Computed values

| Crystal | Space group | Case | Method | Result |
|---|---|---|---|---|
| Ga4NPAs2 | I-4 | - | DFT-r2SCAN | formation enthalpy -0.40 eV atom⁻¹ |
| arsenopyrite-type FeAsTe | - | - | MACE-MPA-0 (machine-learned potential) | formation enthalpy -0.23 eV atom⁻¹ |
| LaAuO2 | R-3m | - | DFT-HSE06 | computed minimum direct band gap 3.841 eV |
| L11 PtCu | R-3m | at 9 GPa | MEAM (force field) | V/N 13.2 Å3/atom |